| Formula | Symmetry | System | Theory | Electron affinity (EA) [eV] | experiment |
|---|---|---|---|---|---|
| θ-Al2O3(001) surface | - | 21.9 Å film | PBE0@PBE | 2.97 | Al2O3 (phase not stated): electron affinity 1.92 eV |
| Sn2ZrHfS8 | Pm | freestanding sheet, 2 layers | r2SCAN+D3(BJ) | 5.32 | - |